TiSi2 [Fddd], random substitution of titanium by silicon, 9% of Ti sites, equivalent to 2.9 per 100 total lattice sites by LDA on PBEsol geometries → DOS at EF 0.40 states/(eV atom)
Mo80N20 with an amorphous structure, amorphized by a melt-quench cycle by LDA on PBEsol geometries (remark: a learned potential made the glass) → density of states at the Fermi energy N(EF) 0.71 states/(eV atom)